Calculated properties

| Crystal | Space group | Functional | Calculated band gap [eV] |
|---|---|---|---|
| CuMgPtO4 | Imma | HSE06 | 2.10 |
| eta carbide (Fe2C) | - | HSE06 | 0.00 |